Computed values

r2SCAN gives Y4Co3Cu (Pmm2) a √⟨v_F²⟩ of 1.89 10⁵ m/s, a plasma frequency ω_p along a of 1.43 eV, an intraband plasma frequency for b-axis polarisation of 1.48 eV and a plasma energy along the c direction of 1.76 eV. r2SCAN predicts that MgTi3Ni4 (R-3m) has a √⟨v_F²⟩ of 2.51 10⁵ m/s, a plasma frequency ω_p along a of 3.18 eV, an intraband plasma frequency for b-axis polarisation of 3.18 eV and a plasma energy along the c direction of 2.31 eV. r2SCAN gives KNb4O4F2 (P4/mmm) a √⟨v_F²⟩ of 5.47 10⁵ m/s. r2SCAN predicts that Ti3Co4Zn (R-3m) has a √⟨v_F²⟩ of 4.02 10⁵ m/s, a plasma frequency ω_p along a of 3.28 eV, an intraband plasma frequency for b-axis polarisation of 3.28 eV and a plasma energy along the c direction of 3.25 eV. r2SCAN predicts that V4GaC3 (P63/mmc) has a √⟨v_F²⟩ of 2.67 10⁵ m/s, a plasma frequency ω_p along a of 2.99 eV, an intraband plasma frequency for b-axis polarisation of 2.99 eV and a plasma energy along the c direction of 1.40 eV. r2SCAN predicts that Ni3N (P6322) has a √⟨v_F²⟩ of 2.49 10⁵ m/s, a plasma frequency ω_p along a of 2.56 eV, an intraband plasma frequency for b-axis polarisation of 2.56 eV and a plasma energy along the c direction of 3.81 eV. r2SCAN gives Au3In (Pmmn) a √⟨v_F²⟩ of 12.75 10⁵ m/s, a plasma frequency ω_p along a of 8.85 eV, an intraband plasma frequency for b-axis polarisation of 7.76 eV and a plasma energy along the c direction of 7.69 eV. r2SCAN gives CaCu4As2 (R-3m) a √⟨v_F²⟩ of 5.99 10⁵ m/s, a plasma frequency ω_p along a of 3.27 eV, an intraband plasma frequency for b-axis polarisation of 3.27 eV and a plasma energy along the c direction of 2.99 eV.